Crystal  Case  Theory  Remark  Thermochemical threshold at 0 K [eV]
gas-phase H₂O⁺ formation via e⁻ + CoCl₂(OH₂) → CoCl₂ + H₂O⁺ + 2e⁻  -  B2GP-PLYP-D3(BJ)//ωB97X-D3(BJ)  not checked against measurements  13.18
the gas-phase ion-pair formation e⁻ + ZrF4(OMe2) → ZrF4⁻ + Me2O⁺ + e⁻  -  r²SCAN-D4//ωB97X-D3(BJ)  not checked against measurements  9.73
formation of the Sc(OH)⁺/OH⁻ ion pair in electron collisions with free Sc(OH)₂ molecules  -  CCSD(T)//ωB97X-D3(BJ)  not checked against measurements  9.92
gas-phase dissociative electron attachment e⁻ + Rh(hfac)(C2H4)2 → Rh(C2H4)2 + hfac⁻  hfac: hexafluoroacetylacetonato  B2GP-PLYP-D3(BJ)//ωB97X-D3(BJ)  not checked against measurements  0.21
gas-phase dissociative ionization e⁻ + SnCl3(NHMe) → SnCl3 + NHMe⁺ (rearranged) + 2 e⁻  -  B2GP-PLYP-D3(BJ)//ωB97X-D3(BJ)  not checked against measurements  8.70
gas-phase dissociative electron attachment e⁻ + isoprene → CH2CHC(CH2)2⁻ + H  parent molecule: 2-methyl-1,3-butadiene  r²SCAN-D4//ωB97X-D3(BJ)  not checked against measurements  3.04
gas-phase dissociative electron attachment e⁻ + SeMe(NHMe) → SeMe⁻ + NHMe  -  r²SCAN-D4//ωB97X-D3(BJ)  not checked against measurements  0.37
the gas-phase dissociative ionization e⁻ + CrH2 → CrH + H⁺ + 2 e⁻  -  CCSD(T)//ωB97X-D3(BJ)  not checked against measurements  15.74
NH⁻ + N₂ fragmentation channel in DEA to gaseous HN₃  parent molecule: hydrazoic acid  B2GP-PLYP-D3(BJ)//ωB97X-D3(BJ)  not checked against measurements  0.44
gas-phase dissociative ionization e⁻ + AlCl(SMe) → AlCl + SMe⁺ + 2 e⁻  -  r²SCAN-D4//ωB97X-D3(BJ)  not checked against measurements  11.11
gas-phase dissociative electron attachment e⁻ + NiCp(allyl) → NiCp + allyl⁻  -  r²SCAN-D4//ωB97X-D3(BJ)  not checked against measurements  3.16
gas-phase negative ion formation via e⁻ + BF₂Cl → BFCl + F⁻  -  r²SCAN-D4//ωB97X-D3(BJ)  not checked against measurements  3.76
the gas-phase dissociative ionization e⁻ + HCNH → HNC⁺ + H + 2 e⁻  parent molecule: iminomethyl radical  r²SCAN-D4//ωB97X-D3(BJ)  not checked against measurements  13.50
the gas-phase dissociative ionization e⁻ + GaH2(OEt) → GaH(OEt) + H⁺ + 2 e⁻  -  B2GP-PLYP-D3(BJ)//ωB97X-D3(BJ)  not checked against measurements  16.88
gas-phase dissociative ionization e⁻ + GeMeBr2 → GeBr2 + CH3⁺ + 2 e⁻  -  CCSD(T)//ωB97X-D3(BJ)  not checked against measurements  11.11
gas-phase dissociative electron attachment e⁻ + AlMe2(iBu) → AlMe(iBu)⁻ + CH3  -  PBE0-D3(BJ)//ωB97X-D3(BJ)  not checked against measurements  2.51
the gas-phase dissociative ionization e⁻ + In(O)Me → InMe + O⁺ + 2 e⁻  -  PBE0-D3(BJ)//ωB97X-D3(BJ)  not checked against measurements  17.12
the gas-phase ion-pair formation e⁻ + MoCpCl2 → MoCl2⁻ + Cp⁺ + e⁻  -  r²SCAN-D4//ωB97X-D3(BJ)  not checked against measurements  9.52
dissociative ionization of gaseous GeF(NH₂)₂ into Ge(NH₂)₂ + F⁺ + 2 e⁻ by electron impact  -  r²SCAN-D4//ωB97X-D3(BJ)  not checked against measurements  20.96
the gas-phase dissociative electron attachment e⁻ + RhClBr2 → RhBr2⁻ + Cl  -  CCSD(T)//ωB97X-D3(BJ)  not checked against measurements; a ground state's spin is unsure  -1.27
gas-phase dissociative electron attachment e⁻ + Ru(CO)3(NCMe) → Ru(CO)2(NCMe)⁻ + CO  NCMe: acetonitrile  PBE0-D3(BJ)//ωB97X-D3(BJ)  not checked against measurements  0.84
the gas-phase ion-pair formation e⁻ + WSF4 → WSF3⁺ + F⁻ + e⁻  -  r²SCAN-D4//ωB97X-D3(BJ)  not checked against measurements  10.23
the gas-phase dissociative electron attachment e⁻ + RhCp(N2) → Rh(N2)⁻ + Cp  -  ωB97M-V//ωB97X-D3(BJ)  not checked against measurements; a ground state's spin is unsure  2.52
gas-phase ion-pair formation e⁻ + Hf(SiMe3)(OMe)3 → Hf(OMe)3⁺ + SiMe3⁻ + e⁻  -  PBE0-D3(BJ)//ωB97X-D3(BJ)  not checked against measurements  7.97